- zincblende ZnSe, missing Zn atom paired with the H interstitial, defect charge -1, point group C3v: HSE06 at r2SCAN's lattice length of the H–Se bond at the defect center in a supercell of 64 lattice sites with single-k-point sampling 1.478 Å